Simulation summary

Calculations on adsorbed F2 on fluorinated monoclinic-phase HfO2(001) with a bridging F density of 7.6 nm⁻² (coverage 0.95 per nm², reacted: split into 2 × F (on Hf), 1 F-F bond opened) with ωB97M-V//r²SCAN+rVV10 (remark: not checked against measurements; one of several forms of this termination; the surface is metastable, as it has a lower form; other products may be lower) yield a reactive adsorption energy from the gas (negative if exothermic) of -3.41 eV.
With PBE0-D3(BJ), we obtain for the gas-phase reaction W(NMe2)6 + NH3 → W(NH2)(NMe2)5 + HNMe2 (remark: not checked against measurements) a reaction enthalpy at 298 K of 13.7 kJ/mol and a reaction entropy at 298 K and 1 bar of 55 J/(mol K).